Calculated properties

SrSiO3 [Pm-3m], at 300 K by r2SCAN meta-GGA → frequency at 50% cumulative lattice thermal conductivity 131 cm-1, frequency at 90% cumulative lattice thermal conductivity 379 cm-1
O2Ta [I41/a], T/K = 600 by r2SCAN meta-GGA → frequency at 50% cumulative lattice thermal conductivity 70 cm-1, frequency at 90% cumulative lattice thermal conductivity 235 cm-1
Be2MgN2 [P-3m1], T/K = 600 by r2SCAN meta-GGA → frequency at 50% cumulative lattice thermal conductivity 249 cm-1, frequency at 90% cumulative lattice thermal conductivity 541 cm-1
Pd4Sb4TiZr2 [I-42m], T/K = 600 by r2SCAN meta-GGA → frequency at 50% cumulative lattice thermal conductivity 43 cm-1, frequency at 90% cumulative lattice thermal conductivity 93 cm-1